First-principles data

orthorhombic SrMgZn$_2$F$_8$ (Cmmm, #65), +1.6% (001) biaxial strain
functional: LDA
calculated bandgap energy: 4.57 eV

NbTa3 (P42/mmc), on the lattice of NbW3
functional: r2SCAN+SOC
calculated bandgap energy: 0.00 eV

CdZn5S4Se2 (P3m1)
functional: GLLB-SC
calculated bandgap energy: 2.53 eV

tetragonal PtCuAg$_2$ (P4mm, #99)
functional: HSE06
calculated bandgap energy: 0.00 eV

tetragonal ordered Mg$_{0.2}$Hg$_{0.4}$Zn$_{0.4}$Te (I$\bar{4}$m2, #119)
functional: MN15-L
calculated bandgap energy: 0.77 eV

monoclinic ordered CaHf$_{0.5}$Zr$_{0.5}$Sb$_{0.5}$P$_{1.5}$ (Pm, #6), under an applied pressure of 4 GPa
functional: HSE06
calculated bandgap energy: 0.00 eV

trigonal Al$_2$BAs$_3$ (P3m1, #156), -1% uniaxial deformation along [0001]
functional: MS2
calculated bandgap energy: 0.93 eV

TlGaF4 (P4/mmm)
functional: DD-RSH-CAM
calculated bandgap energy: 7.52 eV

orthorhombic Sr$_4$AgAu$_3$P$_2$Sb$_2$ (Imm2, #44)
functional: HSE12s
calculated bandgap energy: 0.00 eV

monoclinic YAlI$_4$ (C2/m, #12)
functional: DD-RSH-CAM
calculated bandgap energy: 1.66 eV

orthorhombic InSe (Pnnm, #58)
functional: LC-ωPBE
calculated bandgap energy: 5.76 eV
experiment: InSe (hexagonal): band gap 1.32 eV (30 K)

orthorhombic BeCdSSe (Pmc2$_1$, #26)
functional: HSE06
calculated bandgap energy: 2.99 eV

trigonal Mg$_6$IrRh$_2$ (P$\bar{3}$m1, #164)
functional: AM05
calculated bandgap energy: 0.00 eV

monoclinic ordered Rb$_{0.5}$K$_{1.5}$ZnSe$_2$ (Cm, #8)
functional: HSE06
calculated bandgap energy: 3.16 eV

rhombohedral CoPt$_2$NiSi$_2$ (R3m, #160), biaxially strained by +1.5% in the (0001) plane, cell otherwise fixed
functional: SCAN+rVV10
calculated bandgap energy: 0.00 eV

InGa2Al3P6 (P-4m2)
functional: r2SCAN
calculated bandgap energy: 1.88 eV